Formula & Space group & Case & Functional & Remark & Result \\
\hline
amorphous Ga-Zn oxide (Ga:Zn = 5:1) & - & Ga atom (bonded to 5 O; 3.40 Å from the defect) at interstitial H (charge -1; as H on metal; nearest metals Ga at 1.7 Å, Ga at 2.0 Å, Ga at 2.2 Å, Ga at 2.7 Å and Ga at 2.9 Å) & HSE06 on r2SCAN geometries & such values missed their lab check; a learned potential made the glass; usually not the lowest form at this charge & quadrupole coupling C_Q of ⁷¹Ga 15.6 MHz \\
interstitial F in amorphous InGaZnO4 & - & at a site where it rests at charge -1 as a fluoride ion, with F bonded to In at 2.08 Å, In at 2.15 Å, Fermi level at the conduction band minimum, against ½F2 & DD-PBE0 & a learned potential made the glass; not checked against measurements; one site in one model & formation energy (charge -1) -3.34 eV \\
conversion of adsorbed RuCl2 and adsorbed hydrogen into adsorbed RuCl and adsorbed HCl on Ru(0001) & - & - & r2SCAN+rVV10//rev-vdW-DF2 & this method puts whole depositions too far uphill & reaction energy (each species adsorbed separately) 1.89 eV \\
reaction Cu(Me-amd)* → Cu* + Me-amd* on Cu(111) & - & Me-amd: N,N'-dimethylacetamidinate & r2SCAN+rVV10//rev-vdW-DF2 & the same calculation in rev-vdW-DF2 missed its lab check; the saddle has no imaginary mode on a rigid slab & activation barrier from the adsorbed reactant 0.20 eV; energy of the transition state relative to the gas-phase reactant -3.41 eV \\
tetragonal perovskite BaTiO3 & - & aluminum-on-titanium substitution & r2SCAN with HSE06 band edges & the perfect host is probably unstable at 0 K; this method missed its lab check & highest stable charge 1 e; lowest stable charge -1 e \\
β-Si3N4 & No. 176 & oxygen interstitial, charge -1, spin 1/2, about Cs symmetry, nucleus: N with 3 Si at 1.70 to 1.77 Å, 2.52 Å from the atom with the most spin, mean of 2 alike & HSE06 hybrid DFT & this charge is never the stable one & principal ¹⁴N hyperfine value (smallest in size) -0.74 MHz; principal ¹⁴N hyperfine value (middle in size) -1.64 MHz; principal ¹⁴N hyperfine value (largest in size) -1.68 MHz; core-polarization part of the isotropic ¹⁴N hyperfine coupling -0.02 MHz \\
methylated amorphous SiO2 (a model of SiOCH), with 2.8 Si-CH3 and 1.4 OH per nm², carrying the product of O-H* + Ru(dmbd)(CO)3 → O-Ru(CO)3(dmbd·H)* & - & reaction Ru(CO)3(dmbd·H)* + H2 → Ru(CO)2(dmbd·H)(H2)* + CO, A = 1.45 nm² per cell & r2SCAN+rVV10 & one patch of a glass that a learned potential made; the saddle may be that of another motion; the slab may have a lower form & Bader charge of the reacting Ru atom at the transition state 1.01 e; Bader charge of the reacting C atom at the transition state 1.21 e \\
reaction in which HO2⁻ in water oxidizes the silicon–silicon bond of the Si model cluster Si(SiH3)(OH)F-SiH3 & - & 3 extra explicit H2O, [etchant] = 1 M, multistep oxidation pathway & ωB97M-V/C-PCM//B3LYP-D4 & this method missed its lab check; the change with temperature is unreliable & log10 of the Eyring rate per bond in s⁻¹ (80 °C, 1 mol/L of etchant) 7.2 \\
Mo atom dissolved interstitially in amorphous Zr2Al2O7 & - & total cell charge +4, mean over cells of the lowest-energy site & r2SCAN meta-GGA & this method missed its lab check; a learned potential made the glass & distance from Mo to its nearest atom 1.92 Å \\
ferroelectric orthorhombic HfO2 & - & boron interstitial, ground-state configuration along the migration path & DFT (PBEsol) & a rival form or path lies close; not checked against measurements & lowest principal value of the elastic dipole (positive if it expands the crystal) (charge -1, Fermi level at the valence band top) -1.4 eV; middle principal value of the elastic dipole (positive if it expands the crystal) (charge -1, Fermi level at the valence band top) 10.0 eV; highest principal value of the elastic dipole (positive if it expands the crystal) (charge -1, Fermi level at the valence band top) 19.0 eV \\
a-InGaZnO (In:Ga:Zn = 3:1:2) & - & O atom (bonded to 2 In, 1 Ga and 1 Zn; 2.48 Å from the defect) at interstitial H (charge +1; as a hydroxyl; nearest metals Zn at 2.2 Å, Ga at 2.5 Å, In at 2.6 Å, In at 2.9 Å and In at 2.9 Å) & LAK on r2SCAN geometries & such values missed their lab check; a learned potential made the glass & quadrupole coupling C_Q of ¹⁷O 2.94 MHz \\
vacancy-compensated Sc-doped HfO2 (monoclinic, P21/c) with 6.25% Sc on cation sites and 1.56% vacancies on O sites & - & in-plane lattice fixed to the polar phase's (111) plane at +1% biaxial strain, most stable orientation of this phase, one Hf30Sc2O63 special quasirandom structure & DFT-LDA & not checked against measurements & mean static permittivity (at fixed strain) 18.1; static permittivity normal to the film (at fixed strain, with its long axis at about 55° to the film's normal, its twofold axis at about 55° to the film's normal and the normal within its obtuse angle) 19.1; mean optical permittivity 5.13; lowest principal static permittivity (at fixed strain) 15.9; middle principal static permittivity (at fixed strain) 18.8; highest principal static permittivity (at fixed strain) 19.7 \\